1. clean monoclinic HfO2(001) slab, surface O atom (bonded to 3 Hf; 1.7 Å below the surface's top heavy atom; one of 4 alike): HSE06 ΔSCF on r2SCAN+rVV10 geometries (remark: its lab check passed, but had no case like this; the surface is metastable, as it has a lower form) vacuum-referenced O 1s core-level binding energy calibrated against one experimental peak 536.33 eV, XPS chemical shift of O 1s from the substrate component 0.28 eV
2. TiN (space group Fm-3m, #225), (100) biaxial tension, equal in-plane strains, zero out-of-plane normal stress: r²SCAN ε_⊥ at biaxial strain ε_∥ = 0.8% -0.3 %, ε_⊥ at biaxial strain ε_∥ = 2% -0.8 %, ε_⊥ at biaxial strain ε_∥ = 4% -1.6 %
3. amorphous In-Ga oxide (In:Ga = 1:5), O atom (bonded to 1 In and 2 Ga; 3.27 Å from the defect) at an O vacancy (charge +2; the missing O was bonded to 4 Ga; nearest metals Ga at 2.2 Å, Ga at 2.2 Å, Ga at 2.5 Å, Ga at 2.7 Å and Ga at 3.5 Å): LAK on r2SCAN geometries (remark: such values missed their lab check; a learned potential made the glass; the sign means little, as η is near 1) ¹⁷O C_Q -3.77 MHz
4. isolated neutral Sr–I atom pair, lowest-lying state found, unrestricted orbitals: scalar-relativistic r2SCAN expectation value of the S² operator with the atoms 2.4 Å apart 0.75, expectation value of the S² operator with the atoms 2.6 Å apart 0.75